Computed values

the Ba-Mg-Zn-In compound Ba2Mg4ZnIn3 (No. 115) was studied in r2SCAN meta-GGA, where its Drude plasma energy ħΩ_p equals 4.11 eV, its square root of the mean-square Fermi velocity equals 5.46 ×10⁵ m/s, its interconnect figure of merit ρλ equals 17.2 ×10⁻¹⁶ Ω m², its smallest principal plasma frequency equals 3.60 eV, its largest intraband plasma frequency equals 4.33 eV and its resistivity × MFP along the best axis equals 15.2 ×10⁻¹⁶ Ω m².

the Sr-Pt-Sn compound SrPtSn4 (No. 63) was studied in r2SCAN meta-GGA, where its Drude plasma energy ħΩ_p equals 4.35 eV, its square root of the mean-square Fermi velocity equals 6.31 ×10⁵ m/s, its interconnect figure of merit ρλ equals 18.0 ×10⁻¹⁶ Ω m², its smallest principal plasma frequency equals 3.93 eV, its largest intraband plasma frequency equals 4.64 eV and its resistivity × MFP along the best axis equals 15.6 ×10⁻¹⁶ Ω m².